Computed values

When an O atom (bonded to 3 In and 1 Zn; 3.56 Å from the defect) at interstitial H (charge -1; as a hydroxyl; nearest metals In at 2.7 Å, In at 2.8 Å, Ga at 3.2 Å, In at 3.5 Å and Zn at 3.5 Å) in InGaZnO₄ (amorphous, quench rate = 270 K/ps) is calculated with DFT-r2SCAN (remark: not checked against measurements; a learned potential made the glass; it may ionize in a larger cell; metals trap two of the electrons, and in HSE06 such forms are almost never as stable as charge +1; without the cell's charged background, about 0.2 eV higher per unit of positive charge; with the core hole its sign may differ), the initial-state O 1s binding-energy shift (relative to its element's mean in the defect-free film) is -0.08 eV and the initial-state O 1s binding-energy shift (relative to the same atom without the defect) is -0.25 eV. We ran PBE0-D3(BJ)/SMD//B3LYP-D4 with no outer waters on the aqueous conversion of [Co(C2H8N2)(H2O)4]³⁺ (octahedral, singlet, ligand bound by 2 amine N) to [Co(C2H8N2)(H2O)5]³⁺ (octahedral, quintet, ligand bound by 1 amine N) (balanced by liquid water; ligand, in any protonation state: ethylenediamine) (remark: not checked against measurements) and found that its standard Gibbs energy change at 25 °C is 29.8 kJ/mol.